compound, space group, method, average DOS within approximately ±0.2 eV of the Fermi level [states/eV per atom], mean Fermi speed [10⁵ m/s], isotropically averaged Drude plasma energy [eV], free-carrier plasma energy in the ab plane [eV], "ħω_p,c [eV]", orientation-averaged ρλ product [10⁻¹⁶ Ω m²]
tantalum nitride, "P6₃/mmc, No. 194", DFT (PBE), 0.170, 4.077, 2.791, 2.485, 3.318, 28.98